r²SCAN with spin–orbit coupling predicts that p-type transport in rutile GeO₂ in P4₂/mnm has a S at carrier concentration 1e+18 cm⁻³ and T = 300 K of 532 μV K⁻¹, a S at carrier concentration 1e+19 cm⁻³ and T = 300 K of 336 μV K⁻¹, a S at carrier concentration 1e+20 cm⁻³ and T = 300 K of 155 μV K⁻¹ and a S at carrier concentration 1e+21 cm⁻³ and T = 300 K of 46 μV K⁻¹. r²SCAN+rVV10 predicts that tetragonal PuTe₂ in P4/nmm has a formation energy per atom of -1.24 eV atom⁻¹. HSE06 with spin–orbit coupling gives conduction-band electrons in orthorhombic InS in Pnnm a S at carrier concentration 1e+18 cm⁻³ and T = 900 K of -588 μV K⁻¹, a S at carrier concentration 1e+19 cm⁻³ and T = 900 K of -391 μV K⁻¹, a S at carrier concentration 1e+20 cm⁻³ and T = 900 K of -205 μV K⁻¹ and a S at carrier concentration 1e+21 cm⁻³ and T = 900 K of -100 μV K⁻¹. r²SCAN with spin–orbit coupling gives p-type transport in tetragonal Cd₂Hg₂Te₅Zn in I4̄m2 (remark: The undoped crystal's own electrons and holes change the coefficient by 10 μV/K or more up to 10¹⁹ per cm³ at 600 K and up to 10¹⁹ at 900 K, and the second set's often at heavier doping and lower temperature too. Those values, of which some even have their sign reversed, hang on the gap, and on giving electrons and holes the same relaxation time. r2SCAN usually makes a gap too narrow. HSE06 gives these bands a gap of 0.60 eV) a maximum power factor per unit relaxation time (PF/τ) at 300 K of 4.3 ×10¹⁰ W/(m K² s), a maximum power factor per unit relaxation time (PF/τ) at 600 K of 11 ×10¹⁰ W/(m K² s) and a maximum power factor per unit relaxation time (PF/τ) at 900 K of 21 ×10¹⁰ W/(m K² s). r2SCAN gives rhombohedral DyO₆RhSr₃ in R3̄c (calculated at 300 K) a median heat-carrier MFP of 28 nm, a median vg of heat-carrying phonons of 2.9 km/s and a median relaxation time of heat-carrying phonons of 8.3 ps. r2SCAN predicts that monoclinic FO₃SeTm in P2₁/c has a phonon contribution to the Helmholtz free energy (T = 50 K) of 62 meV/atom, a phonon contribution to the Helmholtz free energy (T = 100 K) of 60 meV/atom, a phonon contribution to the Helmholtz free energy (T = 200 K) of 49 meV/atom, a phonon contribution to the Helmholtz free energy (T = 298 K) of 30 meV/atom, a phonon contribution to the Helmholtz free energy (T = 600 K) of -65 meV/atom and a phonon contribution to the Helmholtz free energy (T = 1000 K) of -247 meV/atom. r²SCAN+U gives tetragonal CrFeO₆Te in P4₂nm an average volume per atom of 10.6 A^3/atom. r²SCAN+rVV10 predicts that Ba3InSe4Br in I4/mcm (at 300 K) has a median heat-carrier MFP of 3.0 nm, a median vg of heat-carrying phonons of 1.4 km/s and a median relaxation time of heat-carrying phonons of 2.6 ps. r2SCAN gives orthorhombic GaLa₂O₇Sb in Imma a static k value of 19.2. r2SCAN gives cubic BaO₃Sn (calculated at 600 K) a frequency ω at which the normalized cumulative κL reaches 50% of 90 cm⁻¹ and a frequency ω at which the normalized cumulative κL reaches 90% of 289 cm⁻¹. r²SCAN with spin–orbit coupling predicts that Ag9GaS6 in P1 (remark: The undoped crystal's own electrons and holes change the coefficient by 10 μV/K or more up to 10¹⁹ per cm³ at 600 K and up to 10²⁰ at 900 K, and the second set's often at heavier doping and lower temperature too. Those values, of which some even have their sign reversed, hang on the gap, and on giving electrons and holes the same relaxation time. r2SCAN usually makes a gap too narrow. HSE06 gives these bands a gap of 0.89 eV) has a relaxation-time-normalized electrical conductivity of the undoped crystal at 300 K of 0.0018 ×10¹⁸ per Ω m s, a relaxation-time-normalized electrical conductivity of the undoped crystal at 600 K of 0.17 ×10¹⁸ per Ω m s and a relaxation-time-normalized electrical conductivity of the undoped crystal at 900 K of 0.93 ×10¹⁸ per Ω m s. r2SCAN predicts that coulsellite (AlCaF₁₄Mg₃Na₃) (calculated at 300 K) has an ω at 50% κph accumulation (100 nm grains) of 98 cm⁻¹ and an ω at 90% κph accumulation (100 nm grains) of 407 cm⁻¹.